Computed values

initially unpassivated iridium (111) surface with bromine adsorbed to an areal density of 5.2 atoms/nm² (cell area 0.76 nm²) was studied in r²SCAN+rVV10 (remark: from a provisional projection), where its average back-bond ICOHP to Ir before surface modification (bonds that stay intact, surface Ir that receives 1 added Br) equals -1.53 eV and its mean ICOHP of the intact Ir–Ir back bonds after modification, for surface Ir bonded to 1 added Br equals -1.48 eV.